Simulation summary

tetradymite-type Sb₂SeTe₂ (space group #166), As at the Sb position (AsSb), dopant: As, 7.14% / DFT-r2SCAN / calculated energy of the lowest unoccupied state relative to the highest occupied state: 0.197 eV
(010) Ag1 Ba1 Sb1 Se3 surface (space group #11), film 6.3 angstroms in thickness / HLE17 / IP: 5.62 eV
C7 Nb1 Zr6 (space group #166), neutral vacant Zr site (VZr) (site 2 of 3), 42-atom supercell, elemental reference states / DFT-PBEsol (remark: doubtful: the cell's symmetry or starting geometry may have kept it from a lower structure) / defect formation enthalpy ΔHf: 8.48 eV
Ga1 Mg2 O6 Pt1 (space group #146), neutral Ga on the Pt site (GaPt), calculated in a cell of 40 atoms / DFT-HSE06 (remark: doubtful: the average over energy may be far from the value at the Fermi level itself, and can even change the other way) / DOS within ~0.4 eV of EF: 0.237 states/eV per atom
Hg1 P1 Sb1 (space group #156), S at the P position (SP), substitution level 1/24 / BLYP / DOS within ~0.4 eV of EF: 0.302 states/eV per atom
CaY5Ru4 (space group P4/mmm) / rMS-RPBEl (remark: doubtful: it includes the strain energy of another functional's geometry) / ΔHf: -0.20 eV atom⁻¹
Al2 Ge1 O4 (space group #40), neutral O interstitial (Oᵢ), calculated in a cell of 42 atoms / DFT-HSE06 / greatest distance moved by any host atom: 0.280 Å
Sb1 Sc5 Te4 (space group #87), Se at the Te position (SeTe), substitution level 1/12 / r2SCAN+SOC (remark: doubtful: it includes the strain energy of another functional's geometry) / ΔE_sub: -1.04 eV
S2 Se2 Ti1 Zr1 (space group #10), 2D sheet, layer number N = 1 / rev-vdW-DF2 / DOS within ~0.2 eV of EF: 0.134 states/eV per atom
ytterbium rhodium silicide (space group #139), neutral vacant Rh site (VRh), 25-atom supercell, elemental reference states / DFT-PBEsol / defect formation enthalpy ΔHf: 3.02 eV
Bi2 In2 Se5 (space group #164), Ga at the In position (GaIn), substitution level 1/14 / PET-MAD-S 1.6+D3(BJ) (machine-learned potential) / ΔE_sub: 0.32 eV
(001) As1 Bi1 Sr1 surface (space group #63), film 10.8 angstroms in thickness / SG4 (remark: doubtful) / DOS within ~0.2 eV of EF: 0.623 states/eV per atom
Ag1 B1 Ge1 O4 (space group #82) / DFT-HSE06 / calculated widest band gap in the vicinity of the Fermi level: 3.595 eV / calculated energy of the lowest unoccupied state relative to the highest occupied state: 3.595 eV
(112̄0) Cs1 Lu1 Te2 surface (space group #194), film 4.4 angstroms in thickness / DFT-HSE06 / surface energy per unit area: 0.23 J/m^2
Ag1 Au1 Ba1 F12 (space group #25) / PET-MAD-S 1.6+D3(BJ) (machine-learned potential) / largest normal-mode wavenumber at the simulation cell's Brillouin-zone center: 631.2 cm⁻¹
Co4 Fe7 Ni4 Pd4 Pt1 (space group #107) / PET-OMat-S (machine-learned potential) / polycrystalline transverse sound velocity: 2.128 km s⁻¹ / θD from elastic constants: 308.3 K